Mo in place of Cu at the Σ = 5 (310) symmetric tilt grain boundary (tilt axis [001]) in θ-CuAl2, one impurity atom per 0.91 nm²; r2SCAN meta-GGA (remark: not checked against measurements; a lower, rearranged form isn't counted; may depend strongly on the coverage); minimum segregation energy over all sites, relative to a substitutional site in bulk CuAl2 (negative if bound) -0.14 eV
Ir(111) surface with a 1/4 ML (2×2) oxygen overlayer in fcc hollow sites, C atom (in C4CrO4; bonded to O and Cr; one of 3 alike) of reacted Cr(CO)6 (split into C4CrO4 (on Ir), CO2 (with O from the slab, with no bond to the surface) and CO (on Ir)), coverage 0.98 × 10¹⁴ cm⁻²; PBEsol ΔSCF on r²SCAN+rVV10 geometries (remark: its lab check passed, but had no case like this; other products may be lower); C 1s binding energy (referenced to the Fermi level, calibrated to one measured line) 285.70 eV